DFT results

According to LAK on r2SCAN geometries, an O atom (bonded to 2 In, 1 Ga and 1 Zn; 3.42 Å from the defect) at interstitial H (charge +1; as a hydroxyl; nearest metals Ga at 2.3 Å, In at 2.6 Å, Ga at 2.6 Å, Zn at 2.7 Å and Ga at 2.9 Å) in amorphous InGaZnO4 (a-InGaZnO4) (remark: such values missed their lab check; a learned potential made the glass) has a C_Q(¹⁷O) of 1.89 MHz.